Computed values

| crystal | system | theory | remark | result |
|---|---|---|---|---|
| bare (110) face of tungsten | reaction MoOCl4 → MoOCl3* + Cl* at a full inhibitor layer of 3-hexyne (bound by hexyne → C6H9* + ½ H2; 3.4 per nm²), less one molecule per cell,, 1.48 nm² supercell, gas pressure 10 Pa | transition-state theory on rev-vdW-DF2//r²SCAN+rVV10 | not checked against measurements; from a constrained structure, not a true saddle; its electronic state is in doubt; with estimated vibrations | lg(r_net / s⁻¹) per site, competing pathways excluded, T = 250 °C 4.2; lg(r_net / s⁻¹) per site, competing pathways excluded, T = 400 °C 4.1; lg(r_net / s⁻¹) per site, competing pathways excluded, T = 550 °C 4.1 |
| methylated a-SiO2 slab modeling SiOCH, bearing 2.8 Si-CH3 groups and 1.4 OH groups per nm² | reaction FC6H4NH2 → C6H5FN* + H* (by N-H scission, opening one of the surface's Si-O bonds), 1.45 nm² supercell, gas pressure 10 Pa | transition-state theory on ωB97M-V//r²SCAN+rVV10 | r2SCAN+rVV10 missed its lab check on sticking probabilities; one patch of a glass that a learned potential made; the product can fall back, so it assumes a further step that takes 1 s; the slab may have a lower form | lg(r_net / s⁻¹) per site, competing pathways excluded, T = 150 °C -7.6; lg(r_net / s⁻¹) per site, competing pathways excluded, T = 250 °C -8.6; lg(r_net / s⁻¹) per site, competing pathways excluded, T = 350 °C -9.4; lg(r_net / s⁻¹) per site, competing pathways excluded, T = 450 °C -10.0 |
| amorphous HfO2 with 6.7 OH per nm² | reaction O-[C4H12NSi]* + Hf(MeCp)2Me2 → O-Hf(MeCp)2Me* + [C4H12NSi]Me (Hf(MeCp)2Me2 = dimethylbis(methylcyclopentadienyl)hafnium) at a full inhibitor layer of bis(dimethylamino)dimethylsilane (bound by SiMe2(NMe2)2 + H* → SiC4H12N* + C2H7N; 1.7 per nm²), 1.19 nm² cell, gas at 10 Pa | transition-state theory on ωB97M-V//r²SCAN+rVV10 | not checked against measurements; crowded by its periodic images; from a constrained structure, not a true saddle; one patch of a glass that a learned potential made; other bonds change too; the final products' energy is unknown; with estimated vibrations | lg(r_net / s⁻¹) per site, competing pathways excluded, T = 150 °C -38.5; lg(r_net / s⁻¹) per site, competing pathways excluded, T = 250 °C -31.8; lg(r_net / s⁻¹) per site, competing pathways excluded, T = 350 °C -27.2 |
| bare (111) face of copper | reaction Si(nBu)(OH)3 → C4H11O3Si* + H* (by O-H scission; Si(nBu)(OH)3 = butyltrihydroxysilane), 0.88 nm² supercell, gas pressure 10 Pa | transition-state theory on rev-vdW-DF2//r²SCAN+rVV10 | this method missed its lab check on sticking probabilities; assumes that the H is carried off; crowded by its periodic images | lg(r_net / s⁻¹) per site, competing pathways excluded, T = 150 °C -1.9; lg(r_net / s⁻¹) per site, competing pathways excluded, T = 250 °C -1.9; lg(r_net / s⁻¹) per site, competing pathways excluded, T = 350 °C -1.8; lg(r_net / s⁻¹) per site, competing pathways excluded, T = 450 °C -1.8 |
| amorphous Al2O3 film surface with an areal OH density of 7.2/nm² | reaction O-H* + MoO2Cl2 → O-MoO2Cl* + HCl at a full inhibitor layer of methanethiol (bound by MeSH + OH* → CH3S* + H2O; 4.5 per nm²), 1.11 nm² supercell, gas pressure 10 Pa | transition-state theory on optB88-vdW//r²SCAN+rVV10 | not checked against measurements; one patch of a glass that a learned potential made; the slab has a lower form; with estimated vibrations | lg(r_net / s⁻¹) per site, competing pathways excluded, T = 250 °C -3.9; lg(r_net / s⁻¹) per site, competing pathways excluded, T = 400 °C -3.1; lg(r_net / s⁻¹) per site, competing pathways excluded, T = 550 °C -2.5 |
| bare (0001) face of ruthenium | reaction Ru(tmm)(CO)3 → Ru(tmm)(CO)2* + CO* (Ru(tmm)(CO)3 = tricarbonyl(trimethylenemethane)ruthenium) at a full inhibitor layer of acetic acid (bound by AcOH → C2H3O2* + ½ H2; 7.6 per nm²), 1.57 nm² supercell, gas pressure 10 Pa | transition-state theory on r²SCAN+rVV10 | not checked against measurements; a surface atom is drawn up, over an unknown barrier; from a constrained structure, not a true saddle; its electronic state is in doubt; other bonds change too; the final products' energy is unknown; with estimated vibrations | lg(r_net / s⁻¹) per site, competing pathways excluded, T = 150 °C -69.0; lg(r_net / s⁻¹) per site, competing pathways excluded, T = 250 °C -56.1; lg(r_net / s⁻¹) per site, competing pathways excluded, T = 350 °C -47.2 |
| amorphous Si3N4 with 4.3 NH2 and 4.3 NH per nm² | reaction Mo(CO)6 → MoC6O6(NH2)* (in which the surface's Si-N bond parts, with what it took from the surface in brackets) at a full inhibitor layer of butylamine (bound by BuNH2 → C4H11N*; 1.7 per nm²), less one molecule per cell,, 1.16 nm² cell, gas at 10 Pa | transition-state theory on optB88-vdW//r²SCAN+rVV10 | not checked against measurements; its edge-sharing tetrahedra may be unusually reactive; one patch of a glass that a learned potential made; the slab has a lower form; with estimated vibrations | lg(r_net / s⁻¹) per site, competing pathways excluded, T = 150 °C -8.1; lg(r_net / s⁻¹) per site, competing pathways excluded, T = 250 °C -6.9; lg(r_net / s⁻¹) per site, competing pathways excluded, T = 350 °C -6.5 |
| amorphous WO3 with 4.1 OH/nm² (model of the native oxide on W) | reaction OH* + BuSH → SBu* + H2O (BuSH = butanethiol), 1.46 nm² supercell, gas pressure 10 Pa | transition-state theory on ωB97M-V//r²SCAN+rVV10 | r2SCAN+rVV10 missed its lab check on sticking probabilities; an upper limit; from a constrained structure, not a true saddle; one patch of a glass that a learned potential made; with estimated vibrations | lg(r_net / s⁻¹) per site, competing pathways excluded, T = 150 °C -11.4; lg(r_net / s⁻¹) per site, competing pathways excluded, T = 250 °C -9.3; lg(r_net / s⁻¹) per site, competing pathways excluded, T = 350 °C -7.8; lg(r_net / s⁻¹) per site, competing pathways excluded, T = 450 °C -6.7 |
| clean Si(100)-p(2×2) with buckled dimers | reaction SiCl4 → SiCl3* + Cl*, 1.18 nm² supercell, gas pressure 10 Pa | transition-state theory on rev-vdW-DF2//r²SCAN+rVV10 | this method missed its lab check on sticking probabilities; a by-product's leaving isn't counted; a lower path may exist; the path was followed in a higher electronic state; with estimated vibrations | lg(r_net / s⁻¹) per site, competing pathways excluded, T = 150 °C 1.0; lg(r_net / s⁻¹) per site, competing pathways excluded, T = 250 °C 1.0; lg(r_net / s⁻¹) per site, competing pathways excluded, T = 350 °C 1.0; lg(r_net / s⁻¹) per site, competing pathways excluded, T = 450 °C 1.0 |
| amorphous TiO2 film surface with an areal OH density of 4.1/nm² | reaction [C2H5O]* + HfCl4 → Cl* + [C2H5O]HfCl3 at a full inhibitor layer of ethanol (bound by EtOH + OH* → C2H5O* + H2O; 4.1 per nm²), 1.46 nm² supercell, gas pressure 10 Pa | transition-state theory on optB88-vdW//r²SCAN+rVV10 | not checked against measurements; a higher saddle may lie on the way; no saddle was found; one patch of a glass that a learned potential made; the adsorbed product is only the whole precursor, with a bridging ligand; the products lie above the transition state; with estimated vibrations | lg(r_net / s⁻¹) per site, competing pathways excluded, T = 150 °C -0.1; lg(r_net / s⁻¹) per site, competing pathways excluded, T = 250 °C 3.7; lg(r_net / s⁻¹) per site, competing pathways excluded, T = 350 °C 4.1 |
| TiN (100), bare | reaction Ru(tmm)(CO)3 → Ru(tmm)(CO)2* + CO* (Ru(tmm)(CO)3 = tricarbonyl(trimethylenemethane)ruthenium), 1.16 nm² supercell, gas pressure 10 Pa | transition-state theory on rev-vdW-DF2//r²SCAN+rVV10 | this method missed its lab check on sticking probabilities; the product can fall back, so it assumes a further step that takes 1 s | lg(r_net / s⁻¹) per site, competing pathways excluded, T = 150 °C -1.9; lg(r_net / s⁻¹) per site, competing pathways excluded, T = 250 °C -4.2; lg(r_net / s⁻¹) per site, competing pathways excluded, T = 350 °C -5.6; lg(r_net / s⁻¹) per site, competing pathways excluded, T = 450 °C -6.7 |
| wz-CoO(0001) with 5.7 bridging OH nm⁻², as a model of the native oxide on cobalt | reaction MoO2Cl2 → MoO2Cl* + Cl*, 1.40 nm² supercell, gas pressure 10 Pa | transition-state theory on rev-vdW-DF2//r²SCAN+rVV10 | this method missed its lab check on sticking probabilities; includes a rearrangement of the surface; other bonds change too; the product can fall back, so it assumes a further step that takes 1 s; this method nearly closes the oxide's gap | lg(r_net / s⁻¹) per site, competing pathways excluded, T = 150 °C 1.6; lg(r_net / s⁻¹) per site, competing pathways excluded, T = 250 °C 1.4; lg(r_net / s⁻¹) per site, competing pathways excluded, T = 350 °C 1.3; lg(r_net / s⁻¹) per site, competing pathways excluded, T = 450 °C 1.2 |
| bare C54-TiSi2(001) | reaction Hf(NMe2)4 → Hf(NMe2)3* + NMe2* (Hf(NMe2)4 = tetrakis(dimethylamido)hafnium) at a full inhibitor layer of trimethoxy(propyl)silane (bound by Si(nPr)(OMe)3 → SiC5H13O2* + CH3O*; 1.3 per nm²), 1.57 nm² cell, gas at 10 Pa | transition-state theory on optB88-vdW//r²SCAN+rVV10 | not checked against measurements; from a constrained structure, not a true saddle; the slab has a lower form; with estimated vibrations | lg(r_net / s⁻¹) per site, competing pathways excluded, T = 150 °C -19.9; lg(r_net / s⁻¹) per site, competing pathways excluded, T = 250 °C -17.5; lg(r_net / s⁻¹) per site, competing pathways excluded, T = 350 °C -16.0 |
| bare (110) face of molybdenum | reaction ZnEt2 → C4H9Zn* + H* (by C-H scission; ZnEt2 = diethylzinc), 1.12 nm² supercell, gas pressure 10 Pa | transition-state theory on r²SCAN+rVV10 | this method missed its lab check on sticking probabilities; other bonds change too; with estimated vibrations | lg(r_net / s⁻¹) per site, competing pathways excluded, T = 150 °C 4.4; lg(r_net / s⁻¹) per site, competing pathways excluded, T = 250 °C 4.3; lg(r_net / s⁻¹) per site, competing pathways excluded, T = 350 °C 4.3; lg(r_net / s⁻¹) per site, competing pathways excluded, T = 450 °C 4.2 |
| model ruthenium native oxide, disordered RuO2 on Ru(0001), OH density 3.8 per nm² | reaction [C2H3O2]* + MoCl5 → Cl* + [C2H3O2]MoCl4* at a full inhibitor layer of acetic acid (bound by AcOH + OH* → C2H3O2* + H2O; 3.8 per nm²), less one molecule per cell,, 1.57 nm² supercell, gas pressure 10 Pa | transition-state theory on r²SCAN+rVV10 | not checked against measurements; one patch of a glass that a learned potential made; other bonds change too; the product can fall back, so it assumes a further step that takes 1 s; the reference layer relaxed to a lower form; with estimated vibrations | lg(r_net / s⁻¹) per site, competing pathways excluded, T = 250 °C 4.1; lg(r_net / s⁻¹) per site, competing pathways excluded, T = 400 °C 3.2; lg(r_net / s⁻¹) per site, competing pathways excluded, T = 550 °C 0.0 |